HgScOSe (C2/m) | WC | enthalpy of formation -1.95 eV per atom
Zn2Be2SeTe3 (Cm) | GGA-PBEsol | enthalpy of formation -0.44 eV per atom
InWTi2 (P4/mmm) | r2SCAN+rVV10 | enthalpy of formation -0.23 eV per atom
RhMgAgH6 (F-43m) | AM05 | enthalpy of formation -0.12 eV per atom